film of cubic Cs₂PtCl₆(110) on tetragonal CuGaS₂(110)
functional: r²SCAN+rVV10
separation work: 0.319 J/m2
d_min (film–substrate): 2.42 Å
interface dipole (ID): -0.285 eV

film of rhombohedral KLaS₂(101̄4) on hexagonal MoTe₂(0001)
functional: r²SCAN+rVV10
separation work: 0.344 J/m2
d_min (film–substrate): 3.66 Å
interface dipole (ID): -0.154 eV

film of body-centered cubic Mo(110) on hexagonal Hf(101̄0), coincidence cell 4
functional: r²SCAN+rVV10
separation work: 4.77 J/m2
d_min (film–substrate): 2.68 Å
ΔΦ (Mo relative to Hf): 0.869 eV

film of hexagonal Zr(0001) on NaCl-type InTe(111)
functional: r²SCAN+rVV10
separation work: 2.40 J/m2
d_min (film–substrate): 2.80 Å
ΔΦ (Zr relative to InTe): -0.704 eV